DFT results

## GeSiC2 in P-4m2
DFT (PBE) results
a-axis length: 3.177 Å
lattice parameter c: 4.486 Å
volumetric mass density: 4.574 g/cm3
nearest-neighbor distance averaged over all atoms: 1.927 Å

## HfZrSe₂Te₂, two-dimensional crystal
DFT (PBE) results
a-axis length: 3.874 Å
cell parameter along the b axis: 6.709 Å
nearest-neighbor distance averaged over all atoms: 2.754 Å
out-of-plane distance between the outermost atoms: 3.362 Å